Calculated properties

formula & case & functional & remark & increase in Gibbs energy at 25 °C across the pair of points setting the barrier in ωB97M-V [kJ mol⁻¹] \\
\hline
aqueous-phase reaction in which peroxyacetic acid oxidizes the Ge-Ge bond of the germanium model cluster Ge(GeH$_{3}$)$_{2}$F-GeH$_{3}$ & oxidation by a one-step mechanism, 1 mol dm⁻³ etchant, 3 explicit water molecules added & B3LYP-D4/C-PCM & this method missed its lab check; ωB97M-V's barriers for Ge and SiGe are far above those from measured etch rates & 105.0 \\
the aqueous cleavage of the Si-N bond of Si(NH2)3-N(SiH3)2 (a cluster model of silicon nitride) by water (helped by NH4⁺) & 3 further explicit waters, etchant at 1 mol/L, associative path & B3LYP-D4/C-PCM & this method missed its lab check; probably overstates the barrier, as another protonated group would leave first; another path, with a much lower barrier, may be taken instead; ωB97M-V's Si-N barriers are far below those from measured etch rates & 78.5 \\
H$_{2}$O$_{2}$-induced oxidation in water of the Si–Sn linkage in a SiF$_{3}$–SnH$_{3}$ cluster representing SiGeSn & explicit solvation by 3 extra waters, 1 molar etchant, oxidation in more than one elementary step & B3LYP-D4/C-PCM & this method missed its lab check & 68.6 \\
splitting of the germanium–hydrogen bond of GeH$_{2}$(SiH$_{3}$)–H (a cluster mimicking SiGe) by the OH⁻ anion in water & adduct-free direct pathway, 1 M etchant, 3 added explicit waters & B3LYP-D4/C-PCM & this method missed its lab check; ωB97M-V's barriers for Ge and SiGe are far above those from measured etch rates & 125.8 \\
the aqueous cleavage of the Sn-O bond of Sn(OH)3-OSn(OH)3 (a cluster model of SnO2) by H2O2 (keeping its O-O bond) & 3 further explicit waters, etchant at 1 mol/L, a path on which the metal first binds the new group & B3LYP-D4/C-PCM & this method missed its lab check; the metal has fewer neighbors than in many solids, so may react far more easily than its film; the metal may hold too few waters; ωB97M-V's barriers on metals are below measured ones; forms with a further bridge, which can be much lower, were left out & 40.9 \\
the aqueous cleavage of the Y-O bond of Y(OH)2(H2O)-OY(OH)2(H2O) (a cluster model of Y2O3) by H2O2 (keeping its O-O bond) & 3 further explicit waters, etchant at 1 mol/L, a path on which the metal first binds the new group & B3LYP-D4/C-PCM & this method missed its lab check; the metal has fewer neighbors than in many solids, so may react far more easily than its film; the metal may hold too few waters; ωB97M-V's barriers on metals are below measured ones; forms with a further bridge, which can be much lower, were left out & 41.5 \\
HCl-mediated Si–N bond cleavage in the Si(NHSiH$_{3}$)$_{2}$F-NHSiH$_{3}$ cluster model of SiN_x in water & associative mechanism, 3 additional explicit waters, preformed etchant complex at 1 mol/L & B3LYP-D4/C-PCM & this method missed its lab check; ωB97M-V's Si-N barriers are far below those from measured etch rates & 68.5 \\
SiH$_{3}$–OSiH$_{3}$ + F⁻ reaction in water (Si–O cleavage, cluster model of HSQ) & with 3 extra explicit water molecules and 1 M etchant, via an associative route & B3LYP-D4/C-PCM & this method missed its lab check; rough, as its top isn't a saddle & 77.8 \\